Sc2InN3 [Pmmm], Al substituting for In, 1 in 4 | optB86b-vdW (remark: doubtful: it includes the strain energy of another functional's geometry) | ΔE_sub -2.8 eV
Zn3Se2Te [C222], neutral H interstitial, 24-atom cell, from the pure elements | DFT-r2SCAN | formation enthalpy 2.2 eV
Cr2Rh3Zn [P4/mmm], (101) facet, 5.7 Å slab | HSE12s | N(E) within ~0.2 eV of EF 0.380 states/eV per atom | spin polarisation in the vicinity of the Fermi level 29.28 % | largest local magnetic moment (spin contribution) 3.648 μB
TiBr2I [Cmcm] | HSE06+D3(BJ) (remark: doubtful: the cell's symmetry or starting geometry may have kept it from a lower structure) | net magnetic moment μ 0.1 μB per atom
Cs2Sb [Pnma], (100) facet, 16.0 Å slab | DFT-HSE06 | ionization potential (IP) 1.4 eV
Zn2SeTe [P3m1], neutral tellurium antisite on the zinc site (next to 3 Se and 1 Te), 36 atoms per supercell, pure elements as reference | DFT-HSE06 | formation enthalpy 3.6 eV
beta-bismuth ferrite [Pnma], (100) facet, 5.5 Å slab | r²SCAN+rVV10 (remark: not the ground state) | electron affinity 4.3 eV
Cd3Hg4ZnTe8 [Pm], neutral tellurium monovacancy (site 6 of 8), supercell of 32 atoms | DFT-r2SCAN | mean outward displacement of first-shell atoms from the defect site -0.147 Å | maximum host-atom displacement 0.940 Å
La5AgTe8 [I-4], neutral tellurium monovacancy (site 1 of 2), 28 atoms per supercell, pure elements as reference | DFT-PBEsol (remark: doubtful) | formation enthalpy 2.2 eV
potassium trifluorostannate(II) (KSnF3) [R-3] | DFT (LDA) | directional harmonic mean hole mass ⟨1/mh*⟩⁻¹ 2.838 m_0
Ca2Mn2P2N [C2/m] | DFT-r2SCAN | E_f -0.9 eV atom⁻¹
LiNbFeSn [F-43m], (110) facet, 6.5 Å slab | DFT-PBEsol | largest local magnetic moment (spin contribution) 1.761 μB
InAu3Sn [Pmmn], (100) facet, 3.7 Å slab | DFT-PBEsol | surface energy per unit area 0.7 J m⁻²
Cd4HgS2Se3 [R3m], (11-20) facet, 4.2 Å slab | HSE12 | electron affinity 3.5 eV
gold(I) iodide (AuI) [C2/m], two-dimensional crystal, number of layers: 4 | HSE06+D3(BJ) | theoretical lowest direct bandgap 2.293 eV | directional harmonic mean hole mass ⟨1/mh*⟩⁻¹ 0.262 m_0
sodium orthothioborate (Na3BS3) [C2/c], neutral fluorine in an interstitial position, supercell of 28 atoms | DFT-r2SCAN | maximum host-atom displacement 0.613 Å